We ran GGA-PBEsol on the (11-20) surface of ferroelectric LiNbO3 in R3c (7.7 Å film) and found that its calculated energy gap is 2.68 eV. In experiments on bulk LiNbO3 (R3c), the optical gap is 3.9 eV (single crystal). When a neutral Cu vacancy (site 1 of 2) in Cu3PS4 in Pmn21 (32-atom cell) is calculated with GGA-PBE, the calculated maximum gap around the Fermi energy is 1.177 eV and the calculated energy of the lowest unoccupied state relative to the highest occupied state is 0.000 eV. When Ta2MoN3 in R32 is calculated with RPBE, the cell volume per atom is 10.8 A^3/atom. We ran PBE0 on a neutral Cu interstitial in ZnHfSb2 in R3m (28-atom cell) (remark: doubtful) and found that its total spin magnetic moment of the cell is 1 μ_B.